Computed values

| Formula | System | Theory | Remark | ⁶⁷Zn quadrupolar coupling constant C_Q [MHz] | Electric-field-gradient (EFG) asymmetry η |
|---|---|---|---|---|---|
| low-density non-crystalline InGaZnO₄ (mass density 4.75 g/cm³) | Zn atom (bonded to 4 O; 4.00 Å from the defect) at interstitial H (charge -1; as a hydroxyl; nearest metals Zn at 2.5 Å, Zn at 2.5 Å, Zn at 3.2 Å, Ga at 3.6 Å and In at 3.6 Å) | r2SCAN | such values missed their lab check; a learned potential made the glass; metals trap two of the electrons, and in HSE06 such forms are almost never as stable as charge +1 | 25.5 | 0.45 |